- Si(100)-(2×1), with one H on each dimer atom, then modified (added HF: 2.5 per nm²), recoil ejection of SiF3 from the surface, kick along the outward normal to the group SiF3 as a whole, which has 1 Si-Si bond to the surface and whose Si lies 0.93 Å below the highest atom, 1.18 nm² cell at 0 K: r2SCAN molecular dynamics (remark: this method missed its lab check on differences between elements' cohesive energies; the threshold for a recoil of one of its atoms alone could be quite different) min. recoil energy required for ejection 3.98 eV, threshold recoil energy / frozen-atom removal energy 1.39
- H-terminated Si0.5Ge0.5(100)-(2×1) (one H per dimer atom) after addition of 4.9 HCl per nm², recoil ejection of GeH2 from the surface, kick along the outward normal to the group GeH2 as a whole, which has 1 Ge-Si and 1 Ge-Ge bonds to the surface and whose Ge lies 3.36 Å below the highest atom, 1.22 nm² cell at 0 K: r2SCAN molecular dynamics (remark: not checked against measurements) min. recoil energy required for ejection 5.68 eV, threshold recoil energy / frozen-atom removal energy 1.29
- Ge(100)-(2×1), with one Cl on each dimer atom, recoil ejection of Cl from the surface, kick along the outward normal to the Cl atom, which has 1 Cl-Ge bond to the surface and is outermost, 1.28 nm² cell at 0 K: r2SCAN molecular dynamics (remark: this method missed its lab check on differences between elements' cohesive energies) min. recoil energy required for ejection 3.98 eV, threshold recoil energy / frozen-atom removal energy 1.13
- hydroxylated monoclinic ZrO2(-111), with 4.5 bridging OH per nm², recoil ejection of OH from the surface, kick along the outward normal to the group OH as a whole, which has 2 O-Zr bonds to the surface and whose O lies 0.39 Å below the highest atom, 1.33 nm² cell at 0 K: r2SCAN molecular dynamics (remark: not checked against measurements; the fragment may still share charge with the slab where its flight was stopped; the threshold for a recoil of one of its atoms alone could be quite different) min. recoil energy required for ejection 6.41 eV, threshold recoil energy / frozen-atom removal energy 1.14
- bare α-quartz SiO2(0001), closed by siloxane bridges, recoil ejection of O from the surface, kick 50° from the outward normal at a random open azimuth to the O atom, which has 2 O-Si bonds to the surface and is outermost, 1.44 nm² cell at 0 K: r2SCAN molecular dynamics (remark: not checked against measurements) min. recoil energy required for ejection 11.8 eV, threshold recoil energy / frozen-atom removal energy 1.30
- initially clean W(110) with 7.1 F atoms added per nm², recoil ejection of F from the surface, outermost F atom with 2 F-W bonds to the surface, recoil along the outward surface normal, 0.85 nm² cell, 0 K: r2SCAN molecular dynamics (remark: this method missed its lab check on differences between elements' cohesive energies) min. recoil energy required for ejection 5.34 eV, threshold recoil energy / frozen-atom removal energy 1.01
- initially bare TiN(100), then modified (N replaced by 2 O: 1.4 per nm²), recoil ejection of TiO from the surface, kick along the outward normal to the group TiO as a whole, which has 4 Ti-N and 1 Ti-O bonds to the surface and whose Ti lies 1.65 Å below the highest atom, 0.71 nm² cell at 0 K: r2SCAN molecular dynamics (remark: not checked against measurements; the threshold for a recoil of one of its atoms alone could be quite different) min. recoil energy required for ejection 7.31 eV, threshold recoil energy / frozen-atom removal energy 0.99
- initially clean Cu(111) with 4.6 H atoms added per nm², recoil ejection of H from the surface, outermost H atom with 3 H-Cu bonds to the surface, recoil along the outward surface normal, 0.66 nm² cell, 0 K: r2SCAN molecular dynamics (remark: this method missed its lab check on differences between elements' cohesive energies) min. recoil energy required for ejection 2.72 eV, threshold recoil energy / frozen-atom removal energy 1.00
- fluorinated monoclinic HfO2(001), with 7.6 bridging F per nm², recoil ejection of HfF from the surface, kick along the outward normal to the group HfF as a whole with ligands that it shared with its neighbours, which has 4 Hf-O, 1 Hf-F and 1 F-Hf bonds to the surface and whose Hf lies 1.13 Å below the highest atom, 1.06 nm² cell at 0 K: r2SCAN molecular dynamics (remark: not checked against measurements; may be off, as the trajectory didn't conserve energy well; it probably has to squeeze past another atom; the threshold for a recoil of one of its atoms alone could be quite different) threshold recoil energy (at which the Hf leaves as HfF2O) 14.0 eV